{"compound": "perovskite BaTiO3 with 1 Ta for Ti and 1 N for O in 8 formula units", "system": "lowest arrangement found, stress-free, space group Cm", "method": "DD-PBE0 on r2SCAN+rVV10 geometries", "remark": "not checked against measurements", "computed VBM–CBM gap [eV]": 3.17}
{"compound": "HfO2:Al,H (antipolar Pbca, Al = 3.12% of cations, H = 1.56% of anions)", "system": "zero external stress, random alloy modelled by one Hf31AlO63H SQS", "method": "HSE06 on r2SCAN+rVV10 geometries", "remark": "not checked against measurements", "computed VBM–CBM gap (counting any defect levels) [eV]": 5.91}
{"compound": "rock salt Zn0.67Mg0.33O with Se on 2.08% of the anion sites", "system": "stress-free, one quasi-random Zn32Mg16O47Se cell", "method": "r2SCAN+rVV10", "remark": "the same calculation in HSE06 missed its lab check", "computed VBM–CBM gap (counting any defect levels) [eV]": 2.02}
{"compound": "wurtzite AlN with Be on 12.5% of the cation sites and Zr on 12.5% of the cation sites", "system": "stress-free, one quasi-random Al36Be6Zr6N48 cell, lowest unconstrained path found for polarization reversal in 48 formula units", "method": "HSE06 on r2SCAN+rVV10 geometries", "computed VBM–CBM gap (at the transition state) [eV]": 3.06}
{"compound": "non-polar orthorhombic (Pbcn) HfO2 with La on 12.5% of the cation sites and compensating vacancies on 3.12% of the O sites, with the dopants clustered on neighbouring sites", "system": "Hf28La4O62 periodic cell, no epitaxial constraint, relaxed lattice", "method": "HSE06 on r2SCAN+rVV10 geometries", "remark": "not checked against measurements", "computed VBM–CBM gap (counting any defect levels) [eV]": 4.96}
{"compound": "a 5-layer stack of MoSe2 in AbA BcB AbA CaC AbA stacking", "system": "sites lettered from the bottom, anions in capitals", "method": "optB86b-vdW", "remark": "not checked against measurements", "computed VBM–CBM gap [eV]": 0.92}
{"compound": "CdCl2 (top)/ZrSe2 (bottom) bilayer with antiparallel alignment and AbC AcB stacking", "system": "stacking written from the bottom layer up, anion sites capitalized, lattice mismatch fully accommodated by strain", "method": "HSE06 on r2SCAN+rVV10 geometries", "remark": "not checked against measurements", "computed VBM–CBM gap [eV]": 1.22}
{"compound": "polar o-ZrO2 with 12.5% of the cations replaced by Y and 3.12% of the O sites left vacant as compensation", "system": "(001) film, +2% biaxial strain, one Zr28Y4O62 SQS", "method": "HSE06 on r2SCAN+rVV10 geometries", "remark": "not checked against measurements; a more distorted form of the stress-free polar phase is lower", "computed VBM–CBM gap (counting any defect levels) [eV]": 4.93}